DFT results

compound & theory & result \\
\hline
Mg(0001)/LiF(110) & r2SCAN+rVV10 with HSE06 band edges & electron barrier 4.68 eV \\
AlN(11-20) covered by Pd$_{3}$Sn(111) & r2SCAN+rVV10 & shortest distance across 2.19 Å; interface dipole 0.55 eV \\